Calculated properties

La5InSe4 [I4/m], (110) surface, 13.7 Å film; AM05 (remark: doubtful: it includes the strain energy of another functional's geometry); γ_surf 0.75 J/m²